First-principles data

DFT-PBE predicts that Y$_3$Mn$_3$Ga [Cmcm, no. 63] has a net magnetic moment of 0.00 μB/atom. AM05+U predicts that MgCd$_2$O$_3$ [P3m1, no. 156] has a calculated smallest direct gap of 0.319 eV. PET-OMAD-S+D3(BJ) (machine-learned potential) predicts that Ga2AlAs3 [Imm2] (+1% biaxial strain in the (001) plane) has an energy relative to the unstrained cell of 1.341 meV/atom and a mean in-plane stress, positive in tension of 0.961 GPa. Experiment gives BP (F-43m) a band gap of 2.0 eV (298 K). DFT-HSE06 gives BP [P$\bar{6}$m2, no. 187] a calculated band gap of 1.06 eV. DFT-PBE predicts that LiNbO3-type MnTiO$_3$ has a calculated band gap of 1.06 eV. r²SCAN+D3(BJ) gives In$_5$SbSe$_2$Te$_7$ [P3m1, no. 156] a density of states within about 0.4 eV of the Fermi level of 0.261 states/eV per atom. SevenNet-0 (machine-learned potential) gives ordered ZnS$_{0.5}$Se$_{0.5}$ [P3m1, no. 156] a bulk modulus of 63 GPa. DFT-PBEsol gives ordered Ge$_{0.625}$Si$_{0.375}$ [P3m1, no. 156] (uniaxial strain ∥ [1$\bar{1}$00]: +0.8%) a lattice constant a of 3.965 Å, a lattice constant c of 25.85 Å, a density of 4.244 g/cm³, a mean distance to the nearest neighbour of 2.409 Å, a shortest distance from Ge to its first shell of neighbours of 2.395 Å and a longest distance from Ge to its first shell of neighbours of 2.474 Å.